Calculated properties

We ran transition-state theory on r2SCAN+rVV10 on (cyclopentadienyl)tris(dimethylamido)hafnium adsorbed on a full inhibitor layer of CF3COOH (bound by CF3COOH → C2OF3* + O* + ½ H2; 3.4 per nm²), less one molecule per cell, on bare W(110) surface (1.48 nm² supercell) (remark: not checked against measurements; with estimated vibrations) and found that its Arrhenius E_a for molecular desorption at 250 °C is 1.54 eV, its log10(ν_des / s⁻¹) for desorption of the intact molecule at 250 °C is 24.0, its base-10 logarithm of the rate constant for desorption of the intact molecule in s⁻¹ at 150 °C is 5.7, its base-10 logarithm of the rate constant for desorption of the intact molecule in s⁻¹ at 250 °C is 9.2 and its base-10 logarithm of the rate constant for desorption of the intact molecule in s⁻¹ at 350 °C is 11.6.
We ran transition-state theory on optB88-vdW//r2SCAN+rVV10 on methanesulfonic acid adsorbed on bare Cu(111) surface (0.88 nm² supercell) (remark: not checked against measurements) and found that its Arrhenius E_a for molecular desorption at 250 °C is 0.52 eV, its base-10 logarithm of the rate constant for desorption of the intact molecule in s⁻¹ at 150 °C is 10.4, its base-10 logarithm of the rate constant for desorption of the intact molecule in s⁻¹ at 250 °C is 11.6, its base-10 logarithm of the rate constant for desorption of the intact molecule in s⁻¹ at 350 °C is 12.4 and its base-10 logarithm of the rate constant for desorption of the intact molecule in s⁻¹ at 450 °C is 12.9.
We ran transition-state theory on ωB97M-V//r2SCAN+rVV10 on H2O adsorbed on a full inhibitor layer of trimethoxy(propyl)silane (bound by Si(nPr)(OMe)3 + H* → SiC5H13O2* + CH4O; 2.8 per nm²) on amorphous SiO2 with 4.1 OH per nm² (1.45 nm² cell) (remark: r2SCAN+rVV10 missed its lab check on layers' densities and losses; one patch of a glass that a learned potential made; the slab has a lower form) and found that its Arrhenius E_a for molecular desorption at 250 °C is 0.30 eV, its base-10 logarithm of the rate constant for desorption of the intact molecule in s⁻¹ at 150 °C is 12.3 and its base-10 logarithm of the rate constant for desorption of the intact molecule in s⁻¹ at 250 °C is 13.0.
When bis(cyclopentadienyl)ruthenium adsorbed on AlN(0001) with 0.75 ML NH₂ + 0.25 ML NH₃ on the surface Al atoms (1.00 nm² supercell) is calculated with transition-state theory on r2SCAN+rVV10 (remark: not checked against measurements; the polar slab has an unscreened field), the Arrhenius E_a for molecular desorption at 250 °C is 0.45 eV, the log10(ν_des / s⁻¹) for desorption of the intact molecule at 250 °C is 16.2, the base-10 logarithm of the rate constant for desorption of the intact molecule in s⁻¹ at 150 °C is 10.8, the base-10 logarithm of the rate constant for desorption of the intact molecule in s⁻¹ at 250 °C is 11.9, the base-10 logarithm of the rate constant for desorption of the intact molecule in s⁻¹ at 350 °C is 12.6 and the base-10 logarithm of the rate constant for desorption of the intact molecule in s⁻¹ at 450 °C is 13.0.